First-principles data

SnAl2O4 [Ama2] by HSE -> lattice constant a 8.332 Å, lattice constant b 9.422 Å, lattice constant c 5.047 Å
Hf2TiSe4Te2, sheet by r²SCAN -> lattice constant a 3.779 Å, lattice constant b 19.67 Å, height between the outermost atoms 3.390 Å
MoTe₂, substitutional chromium on the molybdenum site (Cr_Mo) in a sheet, 1 in 12 by r²SCAN -> lattice constant a 3.556 Å, height between the outermost atoms 3.597 Å, mean distance from the doped site to its 6 nearest neighbours 2.644 Å, change in area per atom -0.300 %
In₂Zn [Fm-3m] by r²SCAN -> lattice constant a 6.543 Å